First-principles data

When hexagonal Zr₅Sn₄ (No. 193) (structure optimized with r2SCAN) is calculated with LAK + Boltzmann transport with a constant mean free path (remark: the same calculation in r2SCAN missed its lab check; so anisotropic that a polycrystal's value can lie far from the mean), the single-band carrier concentration at 295 K from the absolute value of the mean RH is 1.63 ×10²² cm⁻³ and the μH(295 K) per nm of mean free path is 1.63 cm²/(V s).
We ran PBEsol + Boltzmann transport with a constant mean free path on orthorhombic NbRuP (No. 62) (DFT-r2SCAN optimised structure, b0 < a0 < c0) (remark: the same calculation in r2SCAN missed its lab check; so anisotropic that a polycrystal's value can lie far from the mean) and found that its single-band carrier concentration at 295 K from the absolute value of the mean RH is 5.11 ×10²² cm⁻³ and its μH(295 K) per nm of mean free path is 0.313 cm²/(V s).